- Ba2FeAuN in P4/mmm: HSE polycrystalline shear wave velocity 1.949 km s⁻¹, elastic Debye temperature θ_D 220.0 K
- HfTi2Ru3Al6 in Imm2: PET-MAD-S 1.6 (machine-learned potential) polycrystalline shear wave velocity 2.851 km s⁻¹, elastic Debye temperature θ_D 387.9 K
- Sn2TeS2 in C2/m: rVV10 polycrystalline shear wave velocity 1.601 km s⁻¹, elastic Debye temperature θ_D 178.0 K
- CuAu2Ag6Sn3 in C2/m: r²SCAN polycrystalline shear wave velocity 1.363 km s⁻¹, elastic Debye temperature θ_D 174.2 K
- Ag3Sc2InSe6 in C2/m: PET-OMat-S (machine-learned potential) polycrystalline shear wave velocity 1.554 km s⁻¹, elastic Debye temperature θ_D 172.5 K
- Co4SbAs3S4 in P1: PET-OMat-S+D3(BJ) (machine-learned potential) polycrystalline shear wave velocity 3.826 km s⁻¹, elastic Debye temperature θ_D 516.4 K
- Mg2AlGaAs2O2 in Pc: MACE-MPA-0 (machine-learned potential) polycrystalline shear wave velocity 2.547 km s⁻¹, elastic Debye temperature θ_D 329.3 K
- Al3As2Sb in P6_3mc: GGA-PBEsol polycrystalline shear wave velocity 2.934 km s⁻¹, elastic Debye temperature θ_D 333.4 K
- LaTeO3F in P-1: GGA-PBEsol polycrystalline shear wave velocity 1.837 km s⁻¹, elastic Debye temperature θ_D 226.8 K
- B3N2P in Imm2: BLYP polycrystalline shear wave velocity 8.668 km s⁻¹, elastic Debye temperature θ_D 1407 K
- SnPbSi2O8 in Cmmm: r²SCAN polycrystalline shear wave velocity 4.131 km s⁻¹, elastic Debye temperature θ_D 630.5 K
- intermetallic Mn2Co4In3Ga3 in I4/mmm: SevenNet-l3i5 (machine-learned potential) polycrystalline shear wave velocity 1.524 km s⁻¹, elastic Debye temperature θ_D 210.4 K
- intermetallic ZrTi in P4/mmm: PET-OMAD-S (machine-learned potential) polycrystalline shear wave velocity 1.772 km s⁻¹, elastic Debye temperature θ_D 222.7 K
- TaNb3BC3 in Cm: GGA-PBEsol polycrystalline shear wave velocity 3.916 km s⁻¹, elastic Debye temperature θ_D 588.0 K
- RhIn2 in P4/mmm: GGA-PBEsol polycrystalline shear wave velocity 2.329 km s⁻¹, elastic Debye temperature θ_D 282.2 K
- intermetallic Cu5NiCo2 in I4/mmm: PET-OMat-S (machine-learned potential) polycrystalline shear wave velocity 2.498 km s⁻¹, elastic Debye temperature θ_D 370.3 K
- rubidium indium iodide (Rb3In2I5) in C2/m: GGA-PBEsol polycrystalline shear wave velocity 1.162 km s⁻¹, elastic Debye temperature θ_D 109.1 K
- Ge7C in Pm: LDA polycrystalline shear wave velocity 3.232 km s⁻¹, elastic Debye temperature θ_D 399.8 K
- Na2CdZn3AlGaTe8 in P1: r²SCAN polycrystalline shear wave velocity 1.641 km s⁻¹, elastic Debye temperature θ_D 172.4 K
- FeGeN2 in P6_3/mmc: r²SCAN polycrystalline shear wave velocity 4.173 km s⁻¹, elastic Debye temperature θ_D 634.2 K
- intermetallic FeNi5 in P4/mmm: GGA-PBEsol polycrystalline shear wave velocity 3.393 km s⁻¹, elastic Debye temperature θ_D 514.8 K
- Mg2Zn2Se3Te in C2: r²SCAN polycrystalline shear wave velocity 2.210 km s⁻¹, elastic Debye temperature θ_D 248.7 K
- Sc4Se5S in Fdd2: PET-MAD-S 1.6 (machine-learned potential) polycrystalline shear wave velocity 2.947 km s⁻¹, elastic Debye temperature θ_D 337.5 K
- intermetallic Ti2VRh9 in P-3m1: MACE-MPA-0 (machine-learned potential) polycrystalline shear wave velocity 3.439 km s⁻¹, elastic Debye temperature θ_D 470.6 K